When titanium in a silica zeolite of STF topology with 4 germanium atoms is calculated with PBE-D4, the BE of CH3CN is 61.8 kJ mol⁻¹, the density is 2.05 g/cm3 and the pore limiting diameter is 4.5 angstrom.